According to HSE06-D3(BJ)//r2SCAN+rVV10, the etch step (*Ge)2SiF2 + HF(g) → (*Ge)SiF3 + *GeH (HF breaking the Si-Ge back bond; once the site has reacted with 1 F2; Ge in place of three of the site's Si neighbours) on silicon (100)-(2×1) with a single fluorine on each dimer atom (surface area of 1.18 nm² per cell) (remark: not checked against measurements) has an adsorption energy before reaction (negative if bound) of -0.25 eV and a reaction energy (from the separated reactants to the product) of -0.88 eV.
According to r2SCAN+rVV10, the reaction O-Ru(C5H5)(CO)2* + H2O → O-Ru(OH)(CO)2* + CpH (co-reactant's ligand exchange; following O-H* + RuCpEt(CO)2 → O-Ru(C5H5)(CO)2* + C2H6; the grafted Ru is bonded to one O of the surface) on hydroxylated α-cristobalite SiO₂(101) with 4.9 single silanols per nm² (A = 1.63 nm² per surface cell) (remark: not checked against measurements) has an adsorption energy before reaction (negative if bound) of -0.74 eV, a reaction energy (from the separated reactants to the separated products) of 2.39 eV, a reaction energy (from the separated reactants to the separated products, at the best site found) of 1.51 eV, a reaction energy (from the separated reactants to the adsorbed products, before desorption) of 0.56 eV and a desorption energy of the gaseous product of 1.83 eV.